First-principles data

N,N'-diisopropyl-N'',N''-dimethylguanidine adsorbed on α-cristobalite SiO2(101) with 4.9 single silanols per nm², coverage 0.61 per nm², intact by HSE06-D3//r2SCAN+rVV10 (remark: the same calculation in r2SCAN+rVV10 missed its lab check; at best metastable, as a reacted form is lower in r2SCAN+rVV10) -> E_slab+ads − E_slab − E_ads,free -1.27 eV